Simulation summary

Calculations on trigonal ordered Sn0.375Si0.625 (#156) with DFT-PBEsol (remark: doubtful) yield a density of states within about 0.4 eV of the Fermi level of 0.177 states/eV per atom.
With DFT-r2SCAN, we obtain for a neutral hydrogen interstitial (H_i) in bcc Cr (32 atoms/cell) a largest shift of a host atom of 0.090 Å.